* Fe4MnSc in F-43m, neutral Fe on the Mn site (Fe_Mn), periodic cell with 24 atoms: HSEsol density of states within about 0.4 eV of the Fermi level 0.597 states/eV per atom, spin polarisation near the Fermi level -66.27 %, net spin moment of the cell 53.57 μB, largest spin moment on one atom 4.034 μB
* Pt4NiCu11 in Fmmm, Mg substituting for Cu (site 5 of 5), 1 in 22: r2SCAN+SOC density of states within about 0.4 eV of the Fermi level 0.573 states/eV per atom
* MoW3Ta3 in R3m, neutral vacancy on the Ta sublattice (V_Ta) (next to 2 Ta and 6 W), periodic cell with 28 atoms: SCAN+rVV10 density of states within about 0.4 eV of the Fermi level 0.644 states/eV per atom
* Pt4Sn8Ta4PSe31 in P3m1: DFT (LDA) density of states within about 0.4 eV of the Fermi level 0.287 states/eV per atom
* TaHf2Ge6 in C222: optPBE-vdW density of states within about 0.4 eV of the Fermi level 0.310 states/eV per atom
* Mg5Si3 in I4/mcm, Pb substituting for Si (5-fold site), 8.33% Pb: DFT (LDA) density of states within about 0.4 eV of the Fermi level 0.360 states/eV per atom
* RhIr6Mo in P-6m2: DFT-HSE06 density of states within about 0.4 eV of the Fermi level 0.785 states/eV per atom
* NiCu3Ti12 in I4/mmm: DFT-r2SCAN density of states within about 0.4 eV of the Fermi level 1.022 states/eV per atom, energy of mixing from Ti3Cu and Ti3Ni in the P4/mmm structure 5.428 meV/atom
* Hf5ZnSb3 in P63/mcm, In substituting for Sb, 8.33% In: DFT-PBEsol density of states within about 0.4 eV of the Fermi level 0.487 states/eV per atom
* ZrHfCTe in P-3m1, W atom occupying a Hf lattice site (W_Hf), 1 of 8 replaced: BEEF-vdW density of states within about 0.4 eV of the Fermi level 0.299 states/eV per atom
* Zn7Cu4La3 in C2/m, neutral vacancy on the Zn sublattice (V_Zn) (next to 3 Cu and 5 Zn), periodic cell with 28 atoms: WC density of states within about 0.4 eV of the Fermi level 0.605 states/eV per atom
* Ga2AuPd2 in P4/mbm, Cu atom occupying an Au lattice site (Cu_Au), 1 of 6 replaced: DFT-r2SCAN density of states within about 0.4 eV of the Fermi level 0.280 states/eV per atom